Computed values

gaseous SbCl2(NEtMe), name: dichloro(ethylmethylamido)antimony by ωB97M-V//ωB97X-D3(BJ) → N(2p) character of the hole left by vertical ionisation 68 %, H(1s) character of the hole left by vertical ionisation 12 %, C(2p) character of the hole left by vertical ionisation 8 %, Cl(3p) character of the hole left by vertical ionisation 6 %, root-mean-square (RMS) radius of the orbital from which the electron is removed in vertical ionization 1.7 Å
gaseous La(NH2)(NEtMe)2, name: amidobis(ethylmethylamido)lanthanum by ωB97M-V//ωB97X-D3(BJ) → N(2p) character of the hole left by vertical ionisation 73 %, H(1s) character of the hole left by vertical ionisation 18 %, La(5d) character of the hole left by vertical ionisation 5 %, root-mean-square (RMS) radius of the orbital from which the electron is removed in vertical ionization 1.8 Å